Simulation summary

According to rigid-ion Morse (force field), Sr2TiSnO6 (space group Fm-3m) (-0.8% uniaxial strain along [110]) has a strain energy of 0.624 meV atom⁻¹ and a uniaxial tensile stress (negative in compression) of -1.975 GPa.